With DFT-r2SCAN, we obtain for a (100)-oriented Ti₂PdNi₂ surface (P4/mbm, #127) (slab thickness = 13.5 Å) a computed energy band gap of 0.00 eV.

Calculations on Na₅PO₄Te (P4/nmm, #129) with TASK yield an electron effective mass m* of 0.44 mₑ.

Calculations on ordered ScTe₀.₅Se₀.₅ (R3m, #160) with DFT (LDA) (remark: doubtful: it includes the strain energy of another functional's geometry) yield an E_form of -1.51 eV/atom.

With DFT-r2SCAN, we obtain for zinc-site cadmium (CdZn) (site 4 of 4) in MgZn₂O₃ (Pm, #6) (1 out of 16) an a of 5.581 Å, a lattice constant b of 3.246 Å, a unit-cell edge length c of 7.923 Å, a mean dopant-site bond length (CN = 4) of 2.167 Å and a relative variation of the volume per atom of 1.379 %.

With DFT-r2SCAN, we obtain for the (001) surface of MoAl2 (Cmcm) (5.5 Å film) an electronic DOS in a window of about ±0.2 eV centered on the Fermi energy of 0.800 states/eV per atom.

With DFT-PBEsol, we obtain for Cu₈TiPt₂ (Cm, #8) an E_form of -0.14 eV/atom.

Calculations on a sheet of VMoNbS6 (Cm) (1 layer) with PBEsol+DMFT yield a largest paramagnetic-state d-shell local moment at long times of 0.335 μ_B and a maximum instantaneous local moment of a d shell of 1.781 μ_B.

With DFT-r2SCAN, we obtain for La2Ni2FeRuAl4 (P-4m2) (remark: doubtful: it includes the strain energy of another functional's geometry) a formation energy referenced to the P4/nmm phases of LaNiRuAl₂ and LaNiFeAl₂ of -18.49 meV/atom.